Computed values

the bcc-Mo Σ17(530)[001] STGB (solute: Ni) (solute coverage 1.15 atoms/nm²) was studied in RPBE (remark: the same calculation in r2SCAN missed its lab check), where its energy change on moving the solute from its most stable bulk Mo site to the most stable segregation site (negative if bound) equals -1.11 eV.